TASK predicts that P on Si's site near the interface of nitrided SiO2 on the polar faces of 4H-SiC (4H-SiC (0001) Si-face/SiO<sub>2</sub> after nitridation, interface 1, 3.3 Å into the 4H-SiC) (remark: one site in one model; shallow levels aren't counted) has a stable charge with the Fermi level at the VBM of 4H-SiC of 1 e and a stable charge with the Fermi level at the CBM of 4H-SiC of -1 e.